Calculated properties

crystal; symmetry; functional; result
UCoAl4; P-62m; r2SCAN; "colour CIELAB (L*) 80; colour CIELAB (a*) 1; colour CIELAB (b*) 4; colour CIELAB (C*) 4"
AgIrSc2C; #123; r2SCAN; "absorption of a small sphere in water (400 to 700 nm) 20 μm²/μm³; absorption of a small sphere in water (700 to 1350 nm) 6.5 μm²/μm³"